{"compound": "Mg2RuH6(111) surface", "space_group": "No. 225", "system": "film thickness 15.2 Å", "method": "r2SCAN meta-GGA", "calculated smallest direct gap [eV]": 3.486}
{"compound": "SrMgH4(010) surface", "space_group": "No. 36", "system": "film thickness 19.9 Å", "method": "sX-LDA", "calculated smallest direct gap [eV]": 3.613}